Computed values

Q: What does scalar-relativistic Hartree-Fock give for the Ne + Zn system (two neutral atoms in free space) (lowest electronic state found, classical scattering by the repulsive part of the potential, by centre-of-mass energy) (remark: not checked against measurements)?
A: The transport cross section at 100 eV is 2.69 Å², the transport cross section at 300 eV is 1.54 Å², the transport cross section at 1000 eV is 0.721 Å² and the transport cross section at 3000 eV is 0.330 Å².

Q: What does rev-vdW-DF2 give for the band of the Si-H stretch of SiH bonded to three Si (2 modes per cell) at the reacting site before the step SiH2Cl2(g) → SiHCl2* + H* (at two bonded surface atoms (bare Si and bare Si)) on otherwise H-covered Si(110) (1.3 nm² cell)?
A: The ⟨d⟩ of the stretching bonds is 1.509 angstrom.

Task: estimate the binary-encounter-Bethe (BEB) theory on Hartree-Fock orbitals with an ωB97M-V threshold result for gaseous RuF3(NH2) (name: amidotrifluororuthenium) (remark: not checked against measurements; its ionization threshold is unsure; Hartree-Fock's electronic state may differ from DFT's; a ground state's spin is unsure).
Answer: total electron ionization cross section at 100 eV 9.08 Å², total electron ionization cross section at 200 eV 8.29 Å², total electron ionization cross section at 500 eV 5.45 Å² and total electron ionization cross section at 1000 eV 3.46 Å²

Q: What does LAK + Boltzmann transport with a constant mean free path give for CaRh<sub>2</sub>B<sub>2</sub> (space group Fddd) (r2SCAN structure, axes a < b < c) (remark: not checked against measurements)?
A: The Δρ<sub>⊥</sub>/ρ<sub>0</sub> (orbital, averaged over three axes, Bλ = 100 T·nm) is 2.3 %, the Δρ<sub>⊥</sub>/ρ<sub>0</sub> (orbital, averaged over three axes, Bλ = 1000 T·nm) is 70 %, the three-axis-averaged longitudinal orbital magnetoresistance at Bλ = 100 T·nm is 0.68 % and the three-axis-averaged longitudinal orbital magnetoresistance at Bλ = 1000 T·nm is 15 %.

Task: estimate the harmonic transition-state theory on optB88-vdW//rev-vdW-DF2 result for the reaction Ru(C2H5)Cp(CO)2* → Ru(CH3CH)Cp(CO)2* + H* on Ru(0001) precovered with 1.9 (Cp) per nm² (1.59 nm² cell) (remark: the same calculation in rev-vdW-DF2 missed its lab check on clean surfaces' barriers; may be too fast, as any rise to the separated fragments isn't counted).
Answer: log10 of the rate constant of the forward reaction in s⁻¹ at 200 °C 8.7, log10 of the rate constant of the forward reaction in s⁻¹ at 300 °C 9.5, log10 of the rate constant of the forward reaction in s⁻¹ at 400 °C 10.1 and log10 of the reactive sticking coefficient at 300 °C, neglecting site blocking by the layer 0.0

Task: estimate the a mean-field microkinetic model on r2SCAN+rVV10//rev-vdW-DF2 (worse than guessing on published processes) result for the RhCl3/CH3CH(CH3)OH thermal ALD process for Rh on Rh(111) (doses: 10 Pa for 2 s then 100 Pa for 10 s, with 5 s purges) (remark: this model missed its lab check; the slab's lower magnetic state isn't used; no growth of Rh; that may be false, as this functional puts deposition too far uphill).
Answer: net growth per cycle (GPC) of Rh at 100 °C 0.00 atoms/nm² and net growth per cycle (GPC) of Rh at 200 °C 0.00 atoms/nm²

Q: What does PBEsol ΔSCF on r2SCAN geometries give for a nearest-neighbor Al<sub>Ga</sub>–F<sub>i</sub> pair in GaN (gallium mononitride) (charge -1, atom: N with 3 Ga at 1.91 to 2.01 Å, 1 Al at 1.96 Å and 1 F at 2.36 Å, 2.0 Å from the defect) (remark: such values missed their lab check)?
A: The ΔE<sub>B</sub>(N 1s) relative to the perfect crystal is -0.87 eV.

Q: What does DFT-r2SCAN give for an In atom (bonded to 4 O; 3.49 Å from the defect) at an O vacancy (charge 0; the missing O was bonded to 1 In, 1 Ga and 1 Zn; nearest metals Ga at 1.6 Å, Zn at 1.6 Å, In at 2.0 Å, In at 3.5 Å and Ga at 3.6 Å) in In-Ga-Zn oxide (amorphous, 2:1:2 metal atomic ratio) (remark: such values missed their lab check, which had only other elements; a learned potential made the glass)?
A: The ¹¹⁵In NMR quadrupolar coupling parameter C_Q is 321 MHz and the η (EFG) is 0.07.

Task: estimate the transition-state theory on r2SCAN+rVV10 result for the reaction O-H* + PCl3 → O-PCl2* + HCl on a-HfO<sub>2</sub> with a surface OH coverage of 6.7 per nm² (1.19 nm² cell, gas at 10 Pa) (remark: this method missed its lab check on sticking probabilities; one patch of a glass that a learned potential made; other bonds change too; the adsorbed product is no minimum; with estimated vibrations).
Answer: base-10 logarithm of the per-site net rate in s⁻¹ at 150 °C, assuming no competing reactions 1.7, base-10 logarithm of the per-site net rate in s⁻¹ at 250 °C, assuming no competing reactions 1.1, base-10 logarithm of the per-site net rate in s⁻¹ at 350 °C, assuming no competing reactions 0.7 and base-10 logarithm of the per-site net rate in s⁻¹ at 450 °C, assuming no competing reactions 0.4

Q: What does HSE06 on r2SCAN geometries give for a Ga atom (bonded to 6 O at 1.92 to 2.27 Å) in In-Ga-Zn oxide (amorphous, 10:1:1 metal atomic ratio) (defect-free, quenched sample 3) (remark: such values missed their lab check; a learned potential made the glass)?
A: The ⁷¹Ga quadrupolar coupling constant C_Q is 19.2 MHz.

Q: What does optB88-vdW//rev-vdW-DF2 give for Al/Co-terminated CoAl(110) with adsorbed CH<sub>3</sub> (remark: the same calculation in rev-vdW-DF2 missed its lab check on binding energies)?
A: The ΔG of adsorption at 200 °C and a pressure of 10 Pa, harmonic adsorbate model is -0.95 eV, the ΔG of adsorption at 300 °C and a pressure of 10 Pa, harmonic adsorbate model is -0.71 eV and the ΔG of adsorption at 400 °C and a pressure of 10 Pa, harmonic adsorbate model is -0.46 eV.

Task: estimate the DFT-r2SCAN result for cleavage fracture on (110) planes in NiSi<sub>2</sub> (nickel disilicide) (space group Fm-3m) (fluorite-type structure, cut between atomic planes 1.90 Å apart, with Ni and Si outermost on both sides).
Answer: decohesion stress at 0.15 Å opening without atomic relaxation 15.1 GPa, decohesion stress at 0.3 Å opening without atomic relaxation 22.3 GPa, decohesion stress at 0.45 Å opening without atomic relaxation 23.9 GPa, decohesion stress at 0.6 Å opening without atomic relaxation 22.5 GPa, decohesion stress at 0.8 Å opening without atomic relaxation 17.9 GPa and decohesion stress at 1.05 Å opening without atomic relaxation 12.6 GPa

Task: estimate the DFT-r2SCAN result for a Ga atom (bonded to 5 O; 3.82 Å from the defect) at interstitial H (charge -1; as a hydroxyl; nearest metals Zn at 2.4 Å, Ga at 2.5 Å, In at 2.5 Å, In at 3.0 Å and Ga at 3.2 Å) in amorphous In-Ga-Zn oxide (In:Ga:Zn = 2:2:1) (remark: not checked against measurements; a learned potential made the glass; it may ionize in a larger cell; metals trap two of the electrons, and in HSE06 such forms are almost never as stable as charge +1; without the cell's charged background, about 0.2 eV higher per unit of positive charge; with the core hole its sign may differ).
Answer: ΔE<sub>B</sub>(Ga 1s, initial state) with respect to the pristine-film Ga average 0.02 eV and Ga 1s binding energy shift in the initial-state approximation, relative to the same atom without the defect -0.17 eV

Q: What does CCSD(T)//ωB97X-D3(BJ) give for the gas-phase ion-pair dissociation e⁻ + AsF<sub>4</sub> → AsF<sub>3</sub>⁺ + F⁻ + e⁻ (remark: not checked against measurements)?
A: The thermochemical threshold E<sub>th</sub>(0 K) is 10.39 eV.

Task: estimate the CCSD(T)//ωB97X-D3(BJ) result for the gas-phase dissociative electron attachment e⁻ + AlMe(OMe) → AlMe + OCH3⁻ (remark: not checked against measurements).
Answer: thermochemical threshold E<sub>th</sub>(0 K) 1.84 eV

Task: estimate the LC-ωPBE-D3(BJ)/SMD//B3LYP-D4 result for the aqueous oxidation of the Si-Si bond of SiH3-SiH3 (a cluster model of silicon) by H2O2 with NH3 (3 further explicit waters, etchant at 1 mol/L, its parts already together, multistep oxidation) (remark: this method missed its lab check).
Answer: relative Gibbs energy of the pre-reactive complex (25 °C, separated reactants as zero) 30.5 kJ/mol, ΔG<sub>TS1</sub> relative to the sum of the isolated reactants (Si–O bond making, T = 25 °C) 63.5 kJ/mol, free energy ΔG of the reaction intermediate referenced to infinitely separated reactants (adduct, 25 °C) 58.5 kJ/mol, relative free energy ΔG of transition state 2 (Si–O formation with rupture of Si–Si and O–O) at 25 °C with the separated reactants taken as zero 108.8 kJ/mol and ΔG of the product complex vs. separated reactants (25 °C) -465.7 kJ/mol